Computed values

According to r2SCAN on HSE06 geometries, a vacancy of In in InGaZnO4 (P2/m) (Ga and Zn ordered in rows, charge -2, spin 1/2, on the In site with 6 O at a mean 2.19 Å, about Cs symmetry, nucleus: In with 6 O at 2.11 to 2.29 Å, 3.97 Å from the atom with the most spin, mean of 2 alike) (remark: the isotropic part lacks core polarization) has a ¹¹⁵In isotropic hyperfine constant of -9.62 MHz and a b(¹¹⁵In) (A∥ = a + 2b) of 0.22 MHz.